With r2SCAN+D4, we obtain for the AlS(11-20) surface (R3m, #160) a surface energy of 0.99 J/m².
With DFT (r2SCAN), we obtain for Pd<sub>3</sub>Sn<sub>2</sub>Sb (Cmcm, #63) a volume of 20.3 Å³ per atom.